Hg2SeTe in C2
functional: r²SCAN
energy of formation: -0.21 eV per atom

Ag₂TiN₂ in P3̄m1, #164
functional: GGA-PBEsol
energy of formation: -0.29 eV per atom

Y₄PAsSb₂ in P2/m, #10
functional: r²SCAN
energy of formation: -1.60 eV per atom

ordered GaTe₀.₅Se₀.₅ in P6̄m2, #187
functional: rev-vdW-DF2
energy of formation: -0.42 eV per atom

Ni6Ag2SnPb11 in Pm
functional: HSE06
energy of formation: 0.06 eV per atom

Fe₆AlSnC₂ in Fm3̄m, #225
functional: MACE-MPA-0 (machine-learned potential)
energy of formation: -0.06 eV per atom

SrCa₄MgO₆ in C2/m, #12
functional: LDA
remark: doubtful: it includes the strain energy of another functional's geometry
energy of formation: -3.17 eV per atom

Ba₅Se₂I₆ in C2/m, #12
functional: LDA
remark: doubtful: it includes the strain energy of another functional's geometry
energy of formation: -2.16 eV per atom

Zn7MgSe7Te in P3m1
functional: PET-OMAD-S (machine-learned potential)
energy of formation: -0.69 eV per atom

Sb₂InSn in P4/mmm, #123
functional: PET-OMAD-S (machine-learned potential)
energy of formation: -0.01 eV per atom

Cd₃Mg₃TeS₃Se₂ in Cm, #8
functional: GGA-PBEsol
energy of formation: -0.88 eV per atom

Cs2Eu2PAs in P4mm
functional: MACE-MPA-0 (machine-learned potential)
energy of formation: -0.74 eV per atom

NiAuCuIn in P4222
functional: HSE06
remark: doubtful: it includes the strain energy of another functional's geometry
energy of formation: -0.12 eV per atom

MoW₃SSe₇ in P3m1, #156
functional: LDA
remark: doubtful: it includes the strain energy of another functional's geometry
energy of formation: -0.63 eV per atom

Ni₂CoAl₃ in Cmmm, #65
functional: r²SCAN
energy of formation: -0.63 eV per atom

Pb₄N₂HCl in R3̄m, #166
functional: GGA-PBEsol
energy of formation: 0.18 eV per atom